Q: What does r2SCAN give for Hf2CSe (space group P6_3/mmc, no. 194)?
A: The formation energy is -1.36 eV/atom.

Q: What does PET-OMat-S (machine-learned potential) give for NiPdZr4 (space group I422, no. 97)?
A: The formation energy is -0.39 eV/atom.

Task: estimate the PBEsol result for In4Au4PdNi3Pt4 (space group I4mm, no. 107).
Answer: formation energy -0.16 eV/atom

Q: What does r2SCAN give for Bi2RuAlO6 (space group R-3)?
A: The formation energy is -1.67 eV/atom.